First-principles data

We ran r²SCAN on r²SCAN+rVV10 geometries on intact adsorbed SiMe3(OMe) on clean RuAl(110) (adsorption density 1.00 nm⁻²) (remark: at best metastable, as a reacted form is lower) and found that its Φ_(surface+adsorbate) is 3.56 eV.
When the gas-phase reaction MgCpBr → MgCp + Br is calculated with ωB97M-V//PBE0-D3(BJ) (remark: not checked against measurements), the BDE at 298 K is 416.0 kJ/mol, the ΔG_rxn at 298 K and 1 bar is 379 kJ/mol, the ΔG_rxn at 500 K and 1 bar is 352 kJ/mol and the ΔG_rxn at 700 K and 1 bar is 325 kJ/mol.
We ran PBEsol on r²SCAN geometries on Ta_Ti substitutional defect in amorphous Ti₄₂Si₈N₅₀ (site-averaged) (remark: not checked against measurements; a learned potential made the glass; other atoms move most in some hops; sites were chosen for an easy hop of the host's atom) and found that its vacancy-hop activation energy relative to Ti self-diffusion (migration barrier difference minus binding energy) is 0.32 eV.
When gold replacing gallium in monoclinic InGaZnO₄ [P2/m] (cation-ordered phase, lowest-total-energy configuration at each defect charge) is calculated with HSE06 (remark: the supercell may bias an open shell's anisotropy; not checked against measurements), the ΔEf (q = -1, EF = E_VBM) at a hydrostatic volume change ΔV/V0 = -1.5% is 165 meV, the ΔEf (q = -1, EF = E_VBM) at a hydrostatic volume change ΔV/V0 = +1.5% is -165 meV, the E_form(ε_biax = -2%) − E_form(ε_biax = 0), (001) plane, q = -1, EF = EV is 421 meV, the E_form(ε_biax = +2%) − E_form(ε_biax = 0), (001) plane, q = -1, EF = EV is -391 meV, the formation energy change ΔE_form at the VBM for defect charge -1 (uniaxial stress ∥ [100], -1% strain) is 26 meV and the formation energy change ΔE_form at the VBM for defect charge -1 (uniaxial stress ∥ [100], +1% strain) is -40 meV.
We ran ωB97X-D3(BJ) on the gas-phase ligand exchange Pt(CH3)2(cod) + Si2H6 → PtH(CH3)(cod) + CH3SiH2SiH3 (cod: 1,5-cyclooctadiene) and found that its 298 K reaction entropy at 1 bar is 27.0 J/(mol K) and its zero-point vibrational energy contribution to the heat of reaction is 1.6 kJ/mol.
We ran binary-encounter-Bethe (BEB) theory on Hartree-Fock orbitals with an ωB97M-V threshold on gaseous SbOCl2 (name: dichlorooxoantimony) (remark: not checked against measurements) and found that its total electron impact ionisation cross-section at 100 eV is 10.5 Å², its total electron impact ionisation cross-section at 200 eV is 8.22 Å², its total electron impact ionisation cross-section at 500 eV is 4.77 Å² and its total electron impact ionisation cross-section at 1000 eV is 2.88 Å².
When N2H4 adsorbed on Ru(10-11) is calculated with rev-vdW-DF2, the ΔZPE of adsorption is 0.08 eV, the Bader charge on the adsorbate (net) is 0.17 e, the change in work function due to adsorption of one adsorbate per 0.93 nm² is -1.54 eV and the upper end of the adsorbate's harmonic vibrational spectrum is 3363 1/cm.
When AlH₃F* dissociation to AlH₃* + F* on the RhAl(110) surface exposing both Al and Rh is calculated with optB88-vdW//rev-vdW-DF2 (remark: this method puts whole depositions too far uphill), the reaction energy with each species adsorbed separately is 1.01 eV.
When the gas-phase dissociative ionization e⁻ + WOCl4(NCMe) → WCl4(NCMe) + O⁺ + 2 e⁻ (NCMe: acetonitrile) is calculated with ωB97M-V//ωB97X-D3(BJ) (remark: not checked against measurements), the minimum energy thermochemically required for the reaction at 0 K is 19.30 eV.
We ran r²SCAN+rVV10 on m-phase HfO₂ with P21/c symmetry (in-plane cell vectors of the polar phase's (111) plane scaled by +2% biaxial strain, own orientation of lowest energy) and found that its volume per cation is 33.14 Å³ and its mean biaxial stress (tension positive) is -2.5 GPa.
We ran PW6B95-D3(BJ)//ωB97X-D3(BJ) on the homogeneous gas-phase protolytic reaction between Zn(C₂H₅)₂ and N₂H₄ producing Zn(NH₂NH)(C₂H₅) and C₂H₆ and found that its enthalpy of reaction at 298 K is -46.0 kJ/mol.
When V_O in TiN(001)/m-HfO₂(010)/TiN(001) with 7.5×10¹⁴ cm⁻² extra O (in m-HfO₂, 7.4 Å from the outermost atomic plane of the electrode at interface 1, coordinated by 3 Hf, 9.4×10¹³ cm⁻²) is calculated with HSE06 (remark: one site in one model; another charge is nearly as low), the stable charge state for EF at the electrode Fermi level is 1 e, the Bader electron transfer from the defect to the electrode is 0.37 and the shortest Hf–Hf interatomic distance across the vacancy is 3.41 angstrom.
When scission of surface-bound CCHC(O)CCHC into surface-bound CCHC(C)O and CHC on Mo(110) is calculated with harmonic transition-state theory on rev-vdW-DF2 (remark: this method missed its lab check on barriers), the log10 of the forward rate constant in s⁻¹ at 200 °C is 6.7, the log10 of the forward rate constant in s⁻¹ at 300 °C is 7.8, the log10 of the forward rate constant in s⁻¹ at 400 °C is 8.6 and the log10 of the reverse reaction rate per site in s⁻¹ at unit coverages and 300 °C is 2.4.
We ran DD-RSH-CAM on sodium replacing yttrium in cubic Y₂O₃ (Wyckoff 8a site, 6-fold coordinated by O, mean neighbour distance 2.28 Å) and found that its ZPL of the conduction-band-to-defect transition (initial charge state -1) is 4.62 eV, its lattice reorganization energy λ (e⁻ capture, initial q = -1) is 1.46 eV, its average phonon energy ⟨ħω⟩ for electron trapping at a defect of charge -1 is 48 meV, its lower limit of the Huang-Rhys parameter for electron capture at q = -1 is 30.4, its configuration-coordinate crossing-point barrier for electron capture by the -1 charge state is 1.71 eV and its luminescence band maximum for radiative capture of an electron by the defect with charge -1 is 3.16 eV.
We ran harmonic transition-state theory on RPBE//rev-vdW-DF2 on the surface reaction Al(C₂H₅)₂F_ads → Al(C₂H₅)F_ads + C₂H₅_ads on Al₃Ta(110), Al termination and found that its log10 of the forward rate constant in s⁻¹ at 200 °C is 12.5, its log10 of the forward rate constant in s⁻¹ at 300 °C is 12.5, its log10 of the forward rate constant in s⁻¹ at 400 °C is 12.6, its log10 of the reverse reaction rate per site in s⁻¹ at unit coverages and 300 °C is 11.9 and its base-10 logarithm of the reactive sticking coefficient at 300 °C is -0.8.
When oxygen interstitial migration in α-Ti [P6₃/mmc] (path: the lowest for long-range travel) is calculated with RPBE (remark: the same calculation in PBEsol missed its lab check), the activation volume for migration (positive when the barrier increases with pressure) is 6.0 Å³, the biaxial strain sensitivity of the activation energy for migration, (001) plane, tension positive is -58 meV/%, the minimum strain derivative of the migration barrier over orientations, uniaxial stress along [100] (tensile strain positive) is -27 meV/% and the highest change in migration barrier per unit tensile strain over all orientations, uniaxial stress along [100] is -13 meV/%.